Calculated properties

DFT (r2SCAN) run on Ti5HfC4 (C2/m, #12) finished: interband ε2 (3 eV) = 12, interband ε2 (5 eV) = 11
DFT (r2SCAN) run on GaY4AsSe2 (P2/m, #10) finished: interband ε2 (3 eV) = 7.7, interband ε2 (5 eV) = 7.2
DFT (r2SCAN) run on CuAu2Si (Imm2, #44) finished: interband ε2 (3 eV) = 12, interband ε2 (5 eV) = 5.8
DFT (r2SCAN) run on Ta2RuPt6 (C2/m) finished: interband ε2 (3 eV) = 27, interband ε2 (5 eV) = 11
DFT (r2SCAN) run on Ca3Au2Bi (P-3m1) finished: interband ε2 (3 eV) = 8.3, interband ε2 (5 eV) = 4.2
DFT (r2SCAN) run on AgTl2F6 (P42/mnm, #136) finished: interband ε2 (3 eV) = 0.46, interband ε2 (5 eV) = 1.1
DFT (r2SCAN) run on Pd4CuAg3 (I4/mmm) finished: interband ε2 (3 eV) = 9.6, interband ε2 (5 eV) = 4.6
DFT (r2SCAN) run on SrPdCuZn2 (Imm2) finished: interband ε2 (3 eV) = 7.1, interband ε2 (5 eV) = 3.0
DFT (r2SCAN) run on Cu3PtSr2As4 (P-4m2, #115) finished: interband ε2 (0.5 eV) = 68, interband ε2 (0.75 eV) = 48, interband ε2 (1 eV) = 30, interband ε2 (1.25 eV) = 11, interband ε2 (1.5 eV) = 6.0, interband ε2 (2 eV) = 5.9
DFT (r2SCAN) run on Ag5YLa6 (Cmmm, #65) finished: interband ε2 (3 eV) = 7.6, interband ε2 (5 eV) = 5.2
DFT (r2SCAN) run on CaLa3In12 (P4/mmm) finished: interband ε2 (3 eV) = 6.7, interband ε2 (5 eV) = 6.9
DFT (r2SCAN) run on Ir3MgSc2 (Cmmm, #65) finished: interband ε2 (3 eV) = 7.9, interband ε2 (5 eV) = 15